{"compound": "monoclinic EuZnAlP2", "space_group": "P2_1/m, monoclinic", "system": "uniaxial [010] strain of +2.25%", "method": "GGA-PBE", "remark": "doubtful", "electronic DOS in a window of about ±0.2 eV centered on the Fermi energy [states/eV per atom]": 0.302, "spin polarisation near the Fermi level [%]": 19.18, "energy relative to the unstrained structure [meV/atom]": 2.166}
{"compound": "orthorhombic TaPbCSn", "space_group": "Pmm2, orthorhombic", "system": "P = 10 GPa", "method": "r²SCAN", "electronic DOS in a window of about ±0.2 eV centered on the Fermi energy [states/eV per atom]": 0.550, "Fermi velocity averaged over the Fermi surface [10⁵ m/s]": 4.407}
{"compound": "orthorhombic IrNiGe2", "space_group": "Pmn2_1, orthorhombic", "system": "biaxial ε∥ = +1%, (001) plane", "method": "GGA-PBE", "remark": "doubtful", "electronic DOS in a window of about ±0.2 eV centered on the Fermi energy [states/eV per atom]": 0.211}
{"compound": "hexagonal AlCu", "space_group": "P6_3/mmc, hexagonal", "method": "r²SCAN+rVV10", "electronic DOS in a window of about ±0.2 eV centered on the Fermi energy [states/eV per atom]": 0.225, "Fermi velocity averaged over the Fermi surface [10⁵ m/s]": 9.065}
{"compound": "Sn4SiGe5", "space_group": "Imm2", "method": "LAK", "remark": "doubtful", "electronic DOS in a window of about ±0.2 eV centered on the Fermi energy [states/eV per atom]": 0.026}
{"compound": "orthorhombic Ti2TaVSi4", "space_group": "Pmmm, orthorhombic", "system": "uniaxial [010] strain of +1.5%", "method": "r²SCAN", "electronic DOS in a window of about ±0.2 eV centered on the Fermi energy [states/eV per atom]": 0.474, "energy relative to the unstrained structure [meV/atom]": 1.246, "uniaxial tensile stress (negative in compression) [GPa]": 2.126}
{"compound": "trigonal GaBNP", "space_group": "P3m1, trigonal", "system": "P = 2 GPa", "method": "LDA", "electronic DOS in a window of about ±0.2 eV centered on the Fermi energy [states/eV per atom]": 0.155, "Fermi velocity averaged over the Fermi surface [10⁵ m/s]": 12.00}
{"compound": "cubic ZrCo2Sn", "space_group": "Fm-3m, cubic", "system": "at the lattice parameters of TiCo2Sn", "method": "LDA (VWN)", "remark": "doubtful: the smearing may have much effect on the result", "electronic DOS in a window of about ±0.2 eV centered on the Fermi energy [states/eV per atom]": 1.008, "Fermi velocity averaged over the Fermi surface [10⁵ m/s]": 2.141, "spin polarisation near the Fermi level [%]": -22.13, "largest local magnetic moment (spin contribution) [μB]": 0.580}
{"compound": "orthorhombic Au4CuIn2Sn", "space_group": "Pmm2, orthorhombic", "system": "P = 4 GPa", "method": "GGA-PBEsol", "electronic DOS in a window of about ±0.2 eV centered on the Fermi energy [states/eV per atom]": 0.334}
{"compound": "Hf2Ti3CN4", "space_group": "R3m", "method": "revPBE", "electronic DOS in a window of about ±0.2 eV centered on the Fermi energy [states/eV per atom]": 0.354}
{"compound": "Hf2TiVN4", "space_group": "P4mm", "system": "-1.2% uniaxial strain along [100]", "method": "revTPSS", "electronic DOS in a window of about ±0.2 eV centered on the Fermi energy [states/eV per atom]": 0.491}
{"compound": "PtMoTe4", "space_group": "P-6m2", "system": "+2% biaxial strain in the (0001) plane, other dimensions held", "method": "rev-vdW-DF2", "electronic DOS in a window of about ±0.2 eV centered on the Fermi energy [states/eV per atom]": 0.546, "⟨σ∥⟩ (tension positive) [GPa]": 2.040}